Computed values

Within r²SCAN+rVV10, H-covered buckled-dimer Si0.5Ge0.5(100)-p(2×2) (3.3 H per nm², starting from the bare surface) (1.23 nm² cell) (remark: from a provisional projection; one random arrangement of the alloy) is found to have a mean ICOHP of the intact back bonds to Ge, Si before the modification (surface Ge bonded to 1 H of the added atoms) of -4.79 eV and a mean ICOHP of the intact back bonds to Ge, Si after the modification (surface Ge bonded to 1 H of the added atoms) of -5.14 eV.